Relaxed structures from a DFT study of Si on P's site at the In core of the 30° Shockley partial in InP (F-43m)

They can include metastable forms and reference structures, such as a clean host or a free molecule. Learned potentials proposed many of the starting structures, and made any amorphous part.

The defect in the dipole's cell (In288P287Si, charge +3), relaxed in r2SCAN:
576
Lattice="22.3452 -20.4671 0.9988 21.172 20.4671 -0.9253 0 0 16.707" pbc="T T T"
P 13.006 9.774 -0.395
In 15.434 10.617 -0.278
In 29.908 10.646 -0.336
P 15.464 13.184 -0.269
P 17.896 6.386 -0.219
P 25.142 6.377 -0.172
In 20.31 7.229 -0.179
In 27.535 7.244 -0.227
P 20.282 9.784 -0.209
P 27.511 9.79 -0.246
In 22.693 10.632 -0.2
P 22.695 13.187 -0.176
In 17.886 14.041 -0.193
In 25.101 14.039 -0.204
P 22.809 2.967 -0.081
In 17.969 3.835 -0.14
In 25.201 3.827 -0.095
P 17.95 16.606 -0.122
P 25.125 16.592 -0.132
In 20.38 17.47 -0.087
In 15.863 0.442 0.045
P 13.524 -0.478 0.143
P 27.783 -0.454 0.101
P 20.552 -0.429 0.062
In 22.954 0.417 0.063
In 30.124 0.483 0.08
P 18.3 -3.824 0.211
P 25.575 -3.845 0.227
In 20.707 -2.98 0.184
In 13.549 -3.031 0.292
In 27.99 -3.012 0.279
P 30.523 -7.247 0.409
P 32.968 -3.769 0.406
In 11.175 -6.557 0.478
In 32.943 -6.371 0.5
P 11.226 -4.046 0.489
P 8.739 -7.283 0.617
In 6.343 -3.007 0.729
In 35.427 -3.015 0.77
P 6.386 -0.445 0.861
In 4.053 0.467 0.971
P 35.703 -0.436 1.101
P 42.911 -0.434 1.061
In 40.515 0.433 1.094
P 4.406 2.999 1.229
In 6.86 3.826 1.298
In 35.991 3.954 1.449
P 6.92 6.382 1.42
P 35.98 6.481 1.533
P 9.971 -0.636 1.626
In 33.556 0.672 1.646
In 9.359 7.189 1.622
P 11.893 2.917 1.72
P 33.572 3.159 1.724
In 31.137 7.313 1.741
P 31.133 9.847 1.745
In 11.794 10.644 1.673
P 14.245 6.376 1.772
P 16.654 9.78 1.82
In 26.304 10.637 1.85
In 14.303 3.819 1.853
In 28.778 3.872 1.935
P 21.524 6.378 1.918
P 28.757 6.414 1.863
In 16.668 7.221 1.858
In 23.929 7.23 1.914
P 23.902 9.783 1.888
In 19.072 10.63 1.876
P 19.09 13.191 1.896
P 26.302 13.188 1.871
In 21.505 14.044 1.92
P 19.187 2.975 1.971
P 26.414 2.969 2.005
In 21.593 3.825 1.997
P 21.561 16.603 1.996
In 23.975 17.469 1.981
In 12.242 0.408 2.144
In 21.943 -16.614 2.219
P 16.957 -0.424 2.195
P 24.182 -0.444 2.163
P 31.396 -0.433 2.194
In 19.358 0.428 2.156
In 26.566 0.422 2.167
P 19.526 -17.479 2.252
P 22.006 -14.058 2.318
In 24.426 -13.21 2.332
In 21.997 -6.389 2.346
P 21.932 -3.834 2.278
In 17.106 -2.975 2.304
In 24.341 -2.997 2.298
In 17.225 -13.162 2.372
P 17.206 -10.618 2.414
P 24.446 -10.65 2.371
In 19.619 -9.779 2.368
In 26.868 -9.813 2.422
P 19.586 -7.228 2.357
P 26.86 -7.248 2.399
In 14.754 -6.391 2.443
P 14.711 -3.839 2.407
P 29.248 -3.84 2.393
In 29.282 -6.415 2.478
In 9.959 -3.099 2.471
In 31.674 -3.009 2.452
P 31.725 -10.7 2.571
In 12.375 -9.796 2.559
P 12.357 -7.254 2.604
P 34.161 -7.239 2.614
In 7.531 -6.434 2.713
In 36.597 -6.425 2.806
P 7.556 -3.885 2.768
In 7.817 0.427 2.794
P 36.648 -3.848 2.87
In 39.096 -3.014 2.971
P 2.958 -0.438 3.076
In 0.573 0.438 3.113
P 39.298 -0.448 3.175
In 36.953 0.49 3.197
P 8.134 2.925 3.371
P 37.111 3.025 3.522
In 34.783 7.297 3.644
In 10.593 3.716 3.747
P 10.584 6.3 3.733
In 32.326 3.964 3.828
P 32.366 6.485 3.81
In 13.001 7.198 3.842
P 13.006 9.775 3.781
In 29.919 10.672 3.843
P 27.521 9.804 3.932
In 15.431 10.621 3.896
P 15.457 13.191 3.903
P 15.529 2.968 3.978
P 29.998 3.006 4.026
In 17.953 3.815 4.041
P 17.889 6.372 3.959
P 25.148 6.385 4.006
In 20.303 7.225 3.999
In 27.54 7.257 3.953
P 20.284 9.783 3.968
In 22.695 10.637 3.978
P 22.711 13.196 4.001
In 17.884 14.034 3.985
In 25.12 14.056 3.972
P 25.184 16.616 4.044
P 22.817 2.971 4.097
In 25.206 3.835 4.085
P 17.943 16.598 4.059
In 20.37 17.46 4.092
P 20.595 -0.435 4.235
In 15.665 0.425 4.245
In 22.984 0.422 4.242
P 23.128 -17.475 4.304
In 25.554 -16.615 4.322
P 27.793 -0.456 4.272
In 30.141 0.474 4.255
In 18.361 -16.594 4.353
P 25.626 -14.059 4.425
In 20.814 -13.192 4.412
P 23.212 -7.237 4.441
In 18.381 -6.386 4.449
P 18.322 -3.835 4.386
P 25.574 -3.844 4.403
In 20.722 -2.986 4.361
P 13.225 -0.433 4.369
P 18.397 -14.042 4.45
In 28.053 -13.221 4.499
P 28.086 -10.656 4.522
P 20.817 -10.637 4.454
In 16.006 -9.783 4.514
In 23.234 -9.795 4.455
P 15.976 -7.237 4.513
In 25.63 -6.406 4.475
In 13.476 -2.981 4.473
In 27.99 -3.014 4.458
P 13.601 -10.64 4.611
In 30.514 -9.825 4.64
P 30.524 -7.245 4.586
P 32.97 -3.776 4.591
In 32.945 -6.378 4.681
In 11.111 -6.345 4.665
P 11.056 -3.759 4.682
P 8.732 -7.249 4.796
In 6.43 -3 4.897
In 35.425 -3.022 4.957
P 6.727 -0.441 4.986
In 4.282 0.426 5.115
P 42.87 -0.445 5.243
P 35.694 -0.439 5.254
In 40.496 0.441 5.284
P 4.442 2.979 5.394
In 6.883 3.809 5.455
In 35.996 3.954 5.639
P 6.931 6.372 5.582
P 35.982 6.481 5.722
In 33.557 0.676 5.845
In 9.363 7.189 5.791
P 11.842 2.883 5.926
P 33.576 3.16 5.908
In 31.141 7.298 5.912
P 31.134 9.835 5.914
In 11.795 10.645 5.851
In 14.274 3.789 6.041
P 14.231 6.353 5.952
P 28.758 6.408 6.037
In 16.657 7.209 6.032
P 16.65 9.771 5.991
In 26.3 10.634 6.025
P 19.191 2.975 6.144
In 28.786 3.865 6.114
P 21.524 6.379 6.094
In 23.928 7.23 6.09
P 23.898 9.782 6.065
In 19.068 10.626 6.052
P 19.09 13.188 6.072
P 26.295 13.183 6.054
In 21.506 14.043 6.093
In 23.979 17.477 6.141
P 26.419 2.967 6.181
In 21.595 3.827 6.171
P 21.566 16.603 6.166
P 16.974 -0.434 6.293
P 24.191 -0.442 6.348
In 19.367 0.427 6.292
In 26.58 0.42 6.349
P 19.521 -17.475 6.431
In 21.939 -16.608 6.398
P 31.401 -0.439 6.374
P 22.002 -14.053 6.495
In 24.421 -13.2 6.51
P 24.444 -10.643 6.547
In 19.62 -9.779 6.549
P 19.585 -7.227 6.542
In 21.998 -6.389 6.527
P 14.711 -3.85 6.532
P 21.934 -3.834 6.463
In 17.103 -2.983 6.46
In 24.343 -2.996 6.477
In 17.227 -13.161 6.554
P 17.207 -10.617 6.599
In 26.867 -9.81 6.602
P 26.86 -7.246 6.576
In 14.759 -6.4 6.599
P 29.25 -3.841 6.571
In 31.676 -3.016 6.641
In 12.106 0.401 6.565
P 31.727 -10.699 6.745
In 12.373 -9.802 6.69
P 12.358 -7.262 6.69
In 29.283 -6.416 6.658
P 34.161 -7.239 6.795
In 7.523 -6.445 6.904
In 9.925 -3.097 6.912
In 36.596 -6.425 6.985
P 7.525 -3.901 6.99
P 36.648 -3.848 7.051
In 39.097 -3.014 7.153
P 2.99 -0.428 7.167
In 0.598 0.438 7.239
In 7.677 0.443 7.22
P 39.295 -0.448 7.359
In 36.949 0.489 7.374
P 8.089 2.96 7.572
P 9.93 -0.626 7.737
P 37.115 3.022 7.702
In 34.775 7.331 7.823
In 10.56 3.734 7.943
P 10.574 6.312 7.911
In 32.336 3.96 8.024
P 32.368 6.485 7.988
In 12.996 7.199 8.018
P 13.006 9.773 7.956
In 29.907 10.646 8.014
P 17.895 6.386 8.134
In 27.534 7.244 8.128
P 20.281 9.785 8.146
P 27.51 9.789 8.107
In 15.433 10.616 8.069
P 15.463 13.182 8.074
P 15.557 2.973 8.152
P 30.005 3.004 8.206
In 17.967 3.835 8.213
P 25.141 6.378 8.181
In 20.309 7.23 8.175
In 22.692 10.632 8.155
P 22.694 13.187 8.18
In 17.886 14.039 8.16
In 25.099 14.04 8.151
P 17.95 16.604 8.239
P 25.124 16.593 8.224
P 22.809 2.967 8.273
In 25.201 3.827 8.259
In 20.381 17.468 8.268
P 20.553 -0.429 8.414
In 15.862 0.442 8.399
In 22.955 0.417 8.415
In 30.164 0.472 8.448
P 23.138 -17.475 8.472
In 18.363 -16.594 8.536
In 25.566 -16.617 8.482
In 20.707 -2.98 8.537
P 13.523 -0.478 8.496
P 27.811 -0.454 8.45
P 25.63 -14.06 8.59
P 18.399 -14.043 8.63
In 20.815 -13.192 8.593
P 20.82 -10.638 8.632
In 23.236 -9.796 8.635
P 23.215 -7.239 8.619
In 18.368 -6.378 8.627
P 18.3 -3.824 8.564
P 25.578 -3.844 8.579
In 13.549 -3.031 8.645
In 27.993 -3.014 8.636
In 28.061 -13.233 8.667
P 28.087 -10.666 8.696
In 15.994 -9.77 8.693
P 15.958 -7.221 8.694
In 25.632 -6.405 8.653
P 13.576 -10.596 8.788
In 30.514 -9.83 8.817
P 30.523 -7.249 8.764
In 11.175 -6.558 8.832
P 11.225 -4.046 8.843
P 32.972 -3.779 8.774
In 32.944 -6.379 8.863
P 8.738 -7.284 8.97
In 6.343 -3.006 9.084
In 35.43 -3.019 9.145
P 6.386 -0.445 9.216
In 4.052 0.466 9.327
P 35.713 -0.442 9.414
P 42.931 -0.437 9.406
In 40.544 0.437 9.453
P 4.404 2.999 9.583
In 6.859 3.824 9.652
In 35.995 3.96 9.818
P 6.918 6.379 9.774
P 35.981 6.486 9.885
P 9.97 -0.636 9.981
In 9.357 7.184 9.976
In 11.791 10.636 10.028
In 33.603 0.66 10.129
P 11.892 2.917 10.073
P 33.581 3.154 10.102
P 14.244 6.376 10.125
In 31.138 7.309 10.085
P 31.134 9.843 10.092
In 14.302 3.819 10.206
P 28.759 6.408 10.211
In 16.667 7.223 10.211
P 16.651 9.782 10.171
P 23.901 9.783 10.242
In 19.069 10.632 10.231
In 26.304 10.637 10.203
P 26.302 13.188 10.225
P 19.187 2.976 10.324
In 21.593 3.826 10.35
In 28.785 3.865 10.29
P 21.524 6.379 10.272
In 23.929 7.23 10.268
P 19.086 13.193 10.253
In 21.502 14.045 10.275
In 23.971 17.469 10.336
P 26.418 2.968 10.354
P 21.557 16.604 10.353
P 16.957 -0.424 10.548
P 24.187 -0.444 10.51
In 12.242 0.408 10.498
In 19.358 0.429 10.508
In 26.573 0.42 10.512
P 19.532 -17.474 10.607
In 21.949 -16.612 10.572
P 21.933 -3.834 10.63
P 31.41 -0.442 10.568
P 22.008 -14.056 10.672
In 17.227 -13.159 10.73
In 24.428 -13.21 10.685
P 24.445 -10.65 10.724
In 19.62 -9.777 10.722
P 19.587 -7.226 10.71
In 21.998 -6.388 10.699
P 29.245 -3.843 10.748
In 17.106 -2.975 10.657
In 24.342 -2.997 10.651
P 17.207 -10.616 10.767
In 26.867 -9.815 10.776
P 26.857 -7.25 10.752
In 14.755 -6.392 10.796
In 29.279 -6.418 10.834
P 14.711 -3.839 10.76
In 9.959 -3.099 10.825
In 31.674 -3.024 10.826
P 31.722 -10.706 10.925
In 12.375 -9.796 10.913
P 12.357 -7.254 10.957
P 34.158 -7.251 10.973
In 7.53 -6.434 11.066
P 7.556 -3.885 11.122
In 7.816 0.426 11.149
In 36.596 -6.44 11.154
P 36.643 -3.881 11.227
In 39.078 -3.009 11.325
P 2.955 -0.439 11.432
P 39.319 -0.445 11.505
In 0.568 0.436 11.473
In 36.97 0.493 11.56
P 8.133 2.924 11.726
P 37.133 3.042 11.869
In 34.784 7.297 12.002
In 10.592 3.714 12.101
P 10.583 6.298 12.087
P 13.005 9.771 12.136
In 32.327 3.986 12.197
P 32.361 6.503 12.159
In 12.999 7.196 12.196
In 29.921 10.671 12.191
P 15.529 2.969 12.332
P 17.888 6.374 12.313
In 27.542 7.255 12.303
P 20.282 9.784 12.322
P 27.523 9.802 12.283
In 15.43 10.619 12.251
In 22.694 10.637 12.331
P 15.454 13.185 12.259
In 17.875 14.04 12.339
In 25.118 14.056 12.326
P 22.818 2.97 12.448
P 30.001 3.004 12.378
In 17.953 3.817 12.395
In 25.208 3.833 12.435
P 25.15 6.383 12.357
In 20.303 7.226 12.353
P 22.709 13.196 12.355
P 17.931 16.604 12.415
P 25.183 16.616 12.399
In 20.358 17.463 12.447
P 27.782 -0.457 12.621
P 20.596 -0.435 12.586
In 15.666 0.426 12.598
In 22.985 0.422 12.59
In 30.131 0.466 12.621
P 23.126 -17.476 12.66
In 18.367 -16.579 12.709
In 25.551 -16.618 12.677
P 18.322 -3.834 12.739
In 20.723 -2.986 12.714
P 13.226 -0.433 12.723
P 25.623 -14.062 12.779
P 18.405 -14.029 12.806
In 20.819 -13.185 12.767
P 20.82 -10.631 12.808
In 23.236 -9.793 12.809
P 23.212 -7.236 12.795
In 18.382 -6.385 12.802
In 25.629 -6.406 12.83
P 25.572 -3.845 12.756
In 13.476 -2.981 12.827
In 27.987 -3.015 12.813
In 28.049 -13.226 12.853
P 28.079 -10.664 12.876
In 16.007 -9.781 12.869
P 30.511 -7.262 12.941
P 15.977 -7.235 12.867
P 32.955 -3.815 12.947
P 13.603 -10.638 12.965
In 30.506 -9.836 12.994
In 32.929 -6.396 13.038
In 11.112 -6.345 13.018
P 11.057 -3.76 13.036
P 8.732 -7.25 13.147
In 6.429 -3 13.252
In 35.403 -3.003 13.298
P 6.723 -0.441 13.341
Si 35.657 -0.456 13.538
In 4.277 0.424 13.472
P 42.857 -0.443 13.6
In 40.474 0.431 13.645
P 4.44 2.978 13.749
In 6.881 3.807 13.809
P 6.929 6.37 13.937
In 35.985 3.94 13.993
In 33.519 0.696 14.096
P 35.982 6.474 14.075
In 9.362 7.186 14.145
In 11.792 10.641 14.206
P 11.843 2.883 14.28
P 33.551 3.188 14.273
P 14.231 6.353 14.307
In 31.138 7.31 14.264
P 16.648 9.773 14.348
P 31.133 9.844 14.267
In 14.275 3.789 14.395
P 21.526 6.378 14.447
P 28.758 6.41 14.388
In 16.656 7.21 14.387
In 23.93 7.229 14.442
P 23.9 9.781 14.417
In 19.066 10.628 14.406
In 26.302 10.632 14.377
P 19.087 13.19 14.424
P 26.296 13.182 14.407
In 21.503 14.045 14.446
P 19.192 2.975 14.497
P 26.417 2.968 14.533
In 21.597 3.826 14.523
In 28.784 3.866 14.46
P 21.562 16.605 14.518
In 23.976 17.478 14.494
P 16.975 -0.433 14.646
In 19.369 0.427 14.644
P 24.183 -0.443 14.7
P 31.373 -0.414 14.744
In 26.57 0.42 14.697
P 19.517 -17.479 14.786
In 21.932 -16.611 14.754
P 22.002 -14.055 14.85
P 21.932 -3.834 14.816
In 17.104 -2.983 14.813
In 24.342 -2.997 14.831
In 17.224 -13.161 14.908
In 24.419 -13.201 14.864
P 24.443 -10.644 14.901
In 19.62 -9.778 14.903
P 19.585 -7.226 14.896
P 26.858 -7.247 14.93
In 21.998 -6.389 14.881
P 14.712 -3.849 14.886
P 29.248 -3.839 14.924
In 12.106 0.401 14.918
P 17.207 -10.616 14.954
In 12.375 -9.802 15.044
In 26.866 -9.811 14.956
P 12.36 -7.262 15.044
In 14.76 -6.399 14.953
In 29.28 -6.413 15.01
In 31.67 -2.987 14.974
P 31.724 -10.704 15.099
P 34.16 -7.247 15.148
In 7.525 -6.447 15.257
In 36.596 -6.431 15.345
P 7.526 -3.903 15.343
In 9.925 -3.097 15.265
P 36.641 -3.869 15.397
In 39.075 -3.004 15.507
P 2.981 -0.427 15.524
In 0.585 0.436 15.597
In 7.677 0.443 15.573
P 39.257 -0.438 15.723
In 36.877 0.486 15.668
P 8.089 2.96 15.926
P 9.931 -0.627 16.089
P 37.114 3.015 16.061
In 34.776 7.329 16.173
In 10.56 3.734 16.297
P 10.574 6.313 16.266
P 32.361 6.512 16.347
In 32.319 3.992 16.363
In 12.996 7.2 16.373
P 15.559 2.973 16.506
P 29.995 3.018 16.561
P 23.135 -17.477 16.827
In 25.562 -16.618 16.836
In 18.352 -16.596 16.887
P 25.629 -14.061 16.945
In 20.813 -13.193 16.945
P 18.4 -14.044 16.982
In 28.06 -13.233 17.02
P 20.82 -10.638 16.986
In 15.994 -9.769 17.046
In 23.235 -9.796 16.989
P 15.959 -7.221 17.048
P 23.215 -7.239 16.973
In 18.369 -6.378 16.981
In 25.631 -6.406 17.007
P 28.087 -10.665 17.05
P 13.578 -10.597 17.143
In 30.514 -9.828 17.169
